First-principles data

When an O atom (in C4H13HfN2O; bonded to H and Hf; accepting 2 H bonds from O) of the adsorbed product of the step O-Hf(NMe2)3* + H2O → O-Hf(NMe2)2(OH)* + HNMe2 (earlier: Hf(NMe2)4 binds at O-H and loses NMe2 as HNMe2) on amorphous HfO2 with 6.7 OH per nm² (coverage 0.84 per nm²) is calculated with r2SCAN ΔSCF on r2SCAN+rVV10 geometries (remark: its lab check passed, but had no case like this; one small patch, and a learned potential made the glass; the product may have lower forms), the EB(O 1s) (adsorbate-free surface E_vac = 0, calibrated to one experimental line) is 536.04 eV, the EB(O 1s) − EB(substrate O 1s) is 1.69 eV, the ΔBE_initial(O 1s) vs. substrate peak is 0.51 eV and the screening component of the substrate-referenced oxygen 1s binding-energy shift is 1.18 eV.